Calculated properties

a Si dangling bond (backed by three C) with N in place of the Si near the interface of Al2O3 on 4H-SiC(0001), 0.9 Å into the 4H-SiC from interface 1, the Si face, (0001), of 4H-SiC against Al2O3 by r²SCAN (remark: one site in one model; one charge is only metastable; the same calculation in HSE06 missed its lab check) → E_t − E_v (+2/+1), 4H-SiC -0.39 eV, E_t − E_v (0/-1), 4H-SiC 2.64 eV, E_t − E_v (-1/-2), 4H-SiC 2.93 eV
carbon vacancy near the interface of SiO2 with the two polar faces of 4H-SiC in model 3, in 4H-SiC at a depth of 6.4 Å from its Si-face (0001) interface with SiO2 (no. 1), 4 Si in the site's first shell by TASK (remark: one site in one model; the same calculation in HSE06 missed its lab check) → E_t − E_v (+2/+1), 4H-SiC 1.28 eV, E_t − E_v (+1/0), 4H-SiC 1.33 eV, E_t − E_v (0/-1), 4H-SiC 2.53 eV, E_t − E_v (-1/-2), 4H-SiC 2.37 eV